1. TiPdGe (P-62m), (10-10) surface, 15.1 Å film: optB88-vdW D(E) averaged from about 0.2 eV below to about 0.2 eV above E_F 0.768 states/eV per atom
2. In₂Al₅Ga₃N₁₀ (Pm): DFT (PBEsol) V/N 9 Å^3/atom
3. Cu3Sn (P63/mmc), neutral Cu-on-Sn antisite, 24-atom cell: DFT (r2SCAN) D(E) averaged from about 0.4 eV below to about 0.4 eV above E_F 0.283 states/eV per atom
4. MoRu3 (P63/mmc), neutral Mo vacancy, 24-atom cell: DFT (PBEsol) D(E) averaged from about 0.4 eV below to about 0.4 eV above E_F 1.021 states/eV per atom